| crystal | space group | case | functional | remark | result |
|---|---|---|---|---|---|
| tetragonal Ti₂N | P4₂/mnm | B diffusing interstitially, B₂H₆/H₂ atmosphere with 1 bar of each gas, along the fastest direction [001], extrapolated from the dilute regime assuming no compound forms | RPBE + harmonic transition-state theory on rescaled r²SCAN geometries and vibrations | not checked against measurements; one saddle of the network is mostly a move of host atoms, with an assumed prefactor | base-10 logarithm of the permeability in atoms per meter per second at 100 °C 12.8 |
| hexagonal VN | P-6m2 | F diffusing interstitially, F displacing N from its site, fast direction (near-isotropic), F₂ at 1 bar, dilute, no compound formed | PBEsol + harmonic transition-state theory on rescaled r²SCAN geometries and vibrations | not checked against measurements; a lower path may have been missed | base-10 logarithm of the permeability in atoms per meter per second at 100 °C -65.9; base-10 logarithm of the permeability in atoms per meter per second at 400 °C -28.3; base-10 logarithm of the permeability in atoms per meter per second at 800 °C -10.9 |